{"compound": "Si(100)-(2×1), with one OH and one H on each dimer, and every OH on the same side of the row", "system": "one impact of a neutral 25 eV Ar atom, incident along the normal, aimed at a point 0.1 Å from the highest Si atom, on a line that passes 0.97 Å from H 2.0 Å above the top and 0.73 Å from O 1.5 Å above the top, slab at 0 K", "method": "r2SCAN molecular dynamics", "remark": "not checked against measurements; the total energy wasn't well conserved; one trajectory, not a mean", "kinetic energy E_k of Ar after scattering from the surface [eV]": 0.73, "E_out/E_in for reflected Ar [%]": 2.9}